When the (110) surface of rock-salt MgS (Fm-3m) (7.3 Å film) is calculated with GGA-PBEsol, the IP is 5.23 eV. When an ultrathin sheet of AlGa7S4Se2Te2 is calculated with r²SCAN (remark: doubtful), the IP is 5.64 eV. We ran HSE06@PBE on the (010) face of cadmium zinc telluride CdZnTe2 (Cm, #8) (6.6 Å slab) and found that its IP is 5.70 eV. We ran HSE on the (111) face of pyrite-type MgTe2 (12.3 Å slab) and found that its IP is 6.06 eV. When an ultrathin sheet of indium sulfide InS is calculated with GGA-PBEsol, the IP is 6.42 eV. We ran GGA-PBEsol on the (010) surface of orthorhombic BaCl2 (Pnma) (9.3 Å film) and found that its IP is 6.67 eV. We ran GGA-PBE on the (001) face of scheelite LaNbO4 (11.7 Å slab) and found that its IP is 6.91 eV. We ran HSE06@PBE on a sheet of HfPtS2Se2 (Pm) (2 layers) (remark: doubtful) and found that its IP is 6.27 eV. When an ultrathin sheet of beta-Br8Nb3 (2L) is calculated with HSE06@PBE, the IP is 4.31 eV. We ran revPBE on an ultrathin sheet of AsBr3I3Sb (remark: doubtful) and found that its IP is 6.58 eV. Experiment gives Bi2Te3 (R-3m) an ionisation energy of 5.3 eV (photoemission threshold). We ran GGA-PBE on an ultrathin sheet of bismuth telluride Bi2Te3 (R-3m, #166) (3L) and found that its IP is 4.91 eV. We ran GGA-PBE on the (100) face of SeTeZn2 (Pmn21, #31) (6.2 Å slab) and found that its IP is 5.52 eV. When an ultrathin sheet of BN (P-6m2, #187) (4L) is calculated with DFT-LDA (remark: doubtful), the IP is 6.14 eV. We ran MS2 on the (11-20) face of Cd5S3Se2 (R3m, #160) (8.5 Å slab) and found that its IP is 6.07 eV. When a sheet of CdBiO2Cl (P21/m) (2 layers) is calculated with PBE+D3(BJ), the IP is 7.07 eV. We ran PBE+D3(BJ) on an ultrathin sheet of AuH4Li3O4 (Cm, #8) (1-layer-thick film) (remark: doubtful) and found that its IP is 3.78 eV. We ran PBE+D3(BJ) on an ultrathin sheet of Pt5S2Se8 (C2/m, #12) (2L) and found that its IP is 4.90 eV. We ran GGA-PBEsol on the (010) face of AsIn4P3 (Cm, #8) (10.5 Å slab) and found that its IP is 5.23 eV. We ran r²SCAN+D3(BJ) on an ultrathin sheet of MoSeTe (P-3m1, #164) (1-layer-thick film) (remark: doubtful) and found that its IP is 4.93 eV. When an ultrathin sheet of S3SeSn2 (Pm, #6) (2L) is calculated with rev-vdW-DF2 (remark: doubtful), the IP is 6.76 eV. When the (0001) face of lonsdaleite-type Sn (hydrogen-terminated film, 7.6 Å thick) is calculated with r²SCAN, the IP is 4.72 eV. We ran PBE+D3 on the (11-20) face of AgBrGaN (R3m, #160) (6.7 Å slab) and found that its IP is 5.69 eV. When an ultrathin sheet of indium telluride InTe (P63/mmc, #194) (1-layer-thick film) is calculated with HSE06@PBE, the IP is 5.80 eV. We ran GGA-PBE on the (001) face of strontium iodide SrI2 (Pnma, #62) (17.0 Å slab) and found that its IP is 5.92 eV. When an ultrathin sheet of AsPSi2 is calculated with PBE0@PBE (remark: doubtful), the IP is 6.34 eV. When the (11-20) face of mercury zinc sulfide HgZnS2 (R3m, #160) (4.0 Å slab) is calculated with PBE+D3(BJ), the IP is 5.99 eV. When the (11-20) face of indium nitride InN (8.8 Å slab) is calculated with HSE, the IP is 5.90 eV. We ran HSE03 on an ultrathin sheet of GeSSe (P3m1, #156) (2L) and found that its IP is 6.20 eV. When the (010) face of alpha-BLiO2 (10.9 Å slab) is calculated with LAK, the IP is 6.80 eV. When a (0001)-oriented film of N4Si3 (thickness ~7 Å, P replacing the outermost N atoms) is calculated with DFT-LDA, the IP is 5.83 eV. Measurements on MgO (Fm-3m) find an ionisation energy of 9.1 eV (UPS). We ran DFT-LDA on the (110) face of magnesium oxide MgO (6.0 Å slab) and found that its IP is 5.04 eV. We ran HSE06@PBE on an ultrathin sheet of CdI2-type I2Mg (P-3m1, #164) (1-layer-thick film) and found that its IP is 6.99 eV.